First-principles data

1. MgZn4CdHg4Se4Te6 in #1: GGA-PBEsol mixing enthalpy with respect to P1 Zn2CdHg2Se2Te3 and P1 MgZn2Hg2Se2Te3 -2.563 meV/atom